DFT results

(100) InGa$_{2}$P$_{3}$ surface (C2, #5), slab thickness = 11.8 Å / DFT-PBEsol / EA 4.07 eV
Zr2Ni2Sb (P4/mbm), (100) surface, 10.2 Å film / DFT-r2SCAN / mean nearest-neighbor separation 2.555 Å / vertical distance between the film's topmost and bottommost nuclei 8.616 Å / shortest interatomic distance 2.375 Å